At the r²SCAN + T-matrix and Boltzmann transport level, a sodium-for-zinc substitution in ZnInGaO4 (indium gallium zinc oxide) (R3m, rhombohedral) (ordered structure, -1 charge state, defect concentration 1×10²⁰ cm⁻³, 300 K, RTA, electron-phonon scattering neglected) (remark: this method missed its lab check on dopants that give free carriers; the defect's scattering is probably a little low; the change in the bonds probably reaches beyond the atoms calculated; the real, disordered material conducts heat much less well) shows a phonon frequency at 50% thermal conductivity accumulation of 1.7 THz and a phonon mean free path (MFP) at which cumulative κ reaches 50% of the total of 220 nm.
At the HSE06 (partly with r²SCAN force constants) + T-matrix and Boltzmann transport level, a gold-for-gallium substitution in beta-gallium(III) oxide (C2/m, monoclinic) (Ga(oct) site, q = +2, N_def = 1×10²⁶ m⁻³, 300 K, relaxation-time approx., no scattering by free electrons or holes) (remark: the same calculation in r2SCAN missed its lab check on dopants that give free carriers; the defect's scattering is probably a little low) shows a phonon frequency at 50% thermal conductivity accumulation of 2.1 THz and a phonon mean free path (MFP) at which cumulative κ reaches 50% of the total of 72 nm.
At the r²SCAN + T-matrix and Boltzmann transport level, interstitial Al in zinc-blende GeSi (F-43m) (ordered model, charge +1, no free-carrier scattering, 1e20 defects/cm³, 300 K, relaxation-time approximation) (remark: this method missed its lab check on dopants that give free carriers; the real, disordered material conducts heat much less well) shows a phonon frequency at 50% thermal conductivity accumulation of 1.7 THz and a phonon mean free path (MFP) at which cumulative κ reaches 50% of the total of 910 nm.
According to HSE06 (partly with r²SCAN force constants) + T-matrix and Boltzmann transport, a lithium-for-aluminum substitution in AlN (aluminum nitride) (defects of charge -2 at 1×10²⁰ cm⁻³, 300 K, single-mode relaxation time approximation, no scattering by free electrons or holes) (remark: the same calculation in r2SCAN missed its lab check on dopants that give free carriers; the defect's scattering is probably a little low) has a phonon frequency at 50% thermal conductivity accumulation of 4.1 THz and a phonon mean free path (MFP) at which cumulative κ reaches 50% of the total of 420 nm.
At the HSE06 (partly with r²SCAN force constants) + T-matrix and Boltzmann transport level, a fluorine interstitial in wurtzite beryllium oxide (P63mc, hexagonal) (defects of charge -1 at 1×10²⁰ cm⁻³, 300 K, single-mode relaxation time approximation, no scattering by free electrons or holes) (remark: the same calculation in r2SCAN missed its lab check on dopants that give free carriers; the defect's scattering is probably a little low) shows a phonon frequency at 50% thermal conductivity accumulation of 6.4 THz and a phonon mean free path (MFP) at which cumulative κ reaches 50% of the total of 63 nm.
According to PBEsol (partly with r²SCAN force constants) + T-matrix and Boltzmann transport, a manganese-for-gallium substitution in GaN (gallium nitride) (charge state -1, 5 unpaired electrons, free-carrier scattering neglected, defect concentration 1 × 10²⁰ cm⁻³, T = 300 K, RTA) (remark: the same calculation in r2SCAN missed its lab check on dopants that give free carriers; the defect's scattering is probably a little low; leaves out scattering by the defect's spin or reorientation) has a phonon frequency at 50% thermal conductivity accumulation of 2.5 THz and a phonon mean free path (MFP) at which cumulative κ reaches 50% of the total of 570 nm.
According to r²SCAN + T-matrix and Boltzmann transport, a lithium-for-carbon substitution in 4H-silicon carbide (4H polytype, Li displaced from the quasi-cubic C site into a vacancy-interstitial-like configuration, q = +3, defect density 1e20 cm^-3, without phonon-carrier scattering, within the RTA at 300 K) (remark: this method missed its lab check on dopants that give free carriers; the defect's scattering is probably a little low) has a phonon frequency at 50% thermal conductivity accumulation of 2.4 THz and a phonon mean free path (MFP) at which cumulative κ reaches 50% of the total of 2700 nm.
At the r²SCAN + T-matrix and Boltzmann transport level, Se on As's site in zinc-blende AlAs (F-43m) (charge +1, no free-carrier scattering, 1e20 defects/cm³, 300 K, relaxation-time approximation) (remark: this method missed its lab check on dopants that give free carriers; the defect's scattering is probably a little low; the change in the bonds probably reaches beyond the atoms calculated) shows a phonon frequency at 50% thermal conductivity accumulation of 2.4 THz and a phonon mean free path (MFP) at which cumulative κ reaches 50% of the total of 330 nm.
At the HSE06 (partly with r²SCAN force constants) + T-matrix and Boltzmann transport level, a strontium-for-aluminum substitution in alpha-aluminum oxide (R-3c, rhombohedral) (charge state -1, off-center Sr, free-carrier scattering neglected, defect concentration 1×10²⁰ cm⁻³, 300 K, RTA) (remark: the same calculation in r2SCAN missed its lab check on dopants that give free carriers; the defect's scattering is probably a little low) shows a phonon frequency at 50% thermal conductivity accumulation of 4.4 THz and a phonon mean free path (MFP) at which cumulative κ reaches 50% of the total of 40 nm.
At the HSE06 (partly with r²SCAN force constants) + T-matrix and Boltzmann transport level, a substitutional silver impurity in diamond (carbon) (charge q = 0, 2S = 3, n_def = 1×10²⁰ cm⁻³, T = 300 K, BTE-RTA) (remark: the same calculation in r2SCAN missed its lab check; leaves out scattering by the defect's spin or reorientation; from a small supercell, whose images affect the defect strongly) shows a phonon frequency at 50% thermal conductivity accumulation of 12 THz and a phonon mean free path (MFP) at which cumulative κ reaches 50% of the total of 190 nm.
At the r²SCAN + T-matrix and Boltzmann transport level, a substitutional copper impurity in Si (silicon) (defects of charge -1 at 1×10²⁰ cm⁻³, 300 K, single-mode relaxation time approximation, no scattering by free electrons or holes) (remark: this method missed its lab check on dopants that give free carriers; rough, as its electronic state depends on the k-points; sensitive to a small gap between the defect's levels) shows a phonon frequency at 50% thermal conductivity accumulation of 1.4 THz and a phonon mean free path (MFP) at which cumulative κ reaches 50% of the total of 800 nm.
At the r²SCAN + Boltzmann transport (3- and 4-phonon and isotope scattering) level, monoclinic hafnia (RTA, 300 K) (remark: the host's anharmonic force constants fit less well than usual) shows a phonon frequency at 10% thermal conductivity accumulation of 0.72 THz, a phonon frequency at 50% thermal conductivity accumulation of 2.3 THz and a phonon frequency at 90% thermal conductivity accumulation of 7.0 THz.
At the r²SCAN + T-matrix and Boltzmann transport level, interstitial F in cubic BAs (F-43m) (charge -1, no free-carrier scattering, 1e20 defects/cm³, 300 K, relaxation-time approximation) (remark: this method missed its lab check on dopants that give free carriers) shows a phonon frequency at 50% thermal conductivity accumulation of 4.7 THz and a phonon mean free path (MFP) at which cumulative κ reaches 50% of the total of 260 nm.
According to PBEsol (partly with r²SCAN force constants) + T-matrix and Boltzmann transport, a nickel-for-magnesium substitution in MgO (magnesium oxide) (defects of charge +2 at 1×10²⁰ cm⁻³, 300 K, single-mode relaxation time approximation, no scattering by free electrons or holes) (remark: the same calculation in r2SCAN missed its lab check on dopants that give free carriers; the defect's scattering is probably a little low) has a phonon frequency at 50% thermal conductivity accumulation of 5.8 THz and a phonon mean free path (MFP) at which cumulative κ reaches 50% of the total of 31 nm.
According to HSE06 (partly with r²SCAN force constants) + T-matrix and Boltzmann transport, a hydrogen interstitial in GaAs (gallium arsenide) (defects of charge -1 at 1×10²⁰ cm⁻³, 300 K, single-mode relaxation time approximation, no scattering by free electrons or holes) (remark: the same calculation in r2SCAN missed its lab check on dopants that give free carriers; the defect's scattering is probably a little low; from a small supercell, whose images affect the defect strongly) has a phonon frequency at 50% thermal conductivity accumulation of 1.3 THz and a phonon mean free path (MFP) at which cumulative κ reaches 50% of the total of 250 nm.
According to r²SCAN + T-matrix and Boltzmann transport, a zirconium-for-boron substitution in zinc-blende boron phosphide (charge state +1, off-center Zr, free-carrier scattering neglected, defect concentration 1×10²⁰ cm⁻³, 300 K, RTA) (remark: this method missed its lab check on dopants that give free carriers) has a phonon frequency at 50% thermal conductivity accumulation of 2.8 THz and a phonon mean free path (MFP) at which cumulative κ reaches 50% of the total of 400 nm.
According to HSE06 (partly with r²SCAN force constants) + T-matrix and Boltzmann transport, a nickel-for-zinc substitution in ZnO (zinc oxide) (charge state +1, 3 unpaired electrons, free-carrier scattering neglected, defect concentration 1 × 10²⁰ cm⁻³, T = 300 K, RTA) (remark: the same calculation in r2SCAN missed its lab check on dopants that give free carriers; the defect's scattering is probably a little low; leaves out scattering by the defect's spin or reorientation) has a phonon frequency at 50% thermal conductivity accumulation of 2.0 THz and a phonon mean free path (MFP) at which cumulative κ reaches 50% of the total of 180 nm.
According to HSE06 (partly with r²SCAN force constants) + T-matrix and Boltzmann transport, S on N's site in BN (F-43m) (charge +1, no free-carrier scattering, 1e20 defects/cm³, 300 K, relaxation-time approximation) (remark: the same calculation in r2SCAN missed its lab check on dopants that give free carriers; the defect's scattering is probably a little low) has a phonon frequency at 50% thermal conductivity accumulation of 7.5 THz and a phonon mean free path (MFP) at which cumulative κ reaches 50% of the total of 470 nm.
At the PBEsol (partly with r²SCAN force constants) + T-matrix and Boltzmann transport level, a chlorine-for-phosphorus substitution in zinc-blende aluminum phosphide (defects of charge +2 at 1×10²⁰ cm⁻³, 300 K, single-mode relaxation time approximation, no scattering by free electrons or holes) (remark: the same calculation in r2SCAN missed its lab check on dopants that give free carriers; the defect's scattering is probably a little low) shows a phonon frequency at 50% thermal conductivity accumulation of 2.1 THz and a phonon mean free path (MFP) at which cumulative κ reaches 50% of the total of 200 nm.
According to HSE06 (partly with r²SCAN force constants) + T-matrix and Boltzmann transport, Fe on In's site in bixbyite In2O3 (Ia-3) (S6-symmetric In site, neutral, 5 unpaired electrons, 1e20 defects/cm³, 300 K, relaxation-time approximation) (remark: the same calculation in r2SCAN missed its lab check; leaves out scattering by the defect's spin or reorientation) has a phonon frequency at 50% thermal conductivity accumulation of 1.6 THz and a phonon mean free path (MFP) at which cumulative κ reaches 50% of the total of 120 nm.